DFT results

* orthorhombic Si4 Ti1 V1 (F222): PET-OMat-S (machine-learned potential) (remark: without LO-TO splitting) highest-frequency Γ mode without LO–TO splitting 455 cm-1